Formula, Case, Theory, Quadrupole coupling eQVzz/h of ¹¹B [MHz], Net spin on the atom (in its Voronoi cell) [electrons]
zinc blende boron nitride, "nitrogen–boron divacancy (v_N–v_B), charge +2, spin 1, about C3v symmetry, nucleus: B with 4 N at 1.56 to 1.57 Å, 2.9 Å from the atom with the most spin, mean of 6 alike", r²SCAN on HSE06 geometries, -0.09, -0.002